{"compound": "ThMg2Si2", "space_group": "#123", "method": "r2SCAN", "total magnetic moment per atom [μB per atom]": 0.0}
{"compound": "thallium(I) tungstate (Tl2WO4)", "space_group": "#164", "method": "r2SCAN", "total magnetic moment per atom [μB per atom]": 0.0}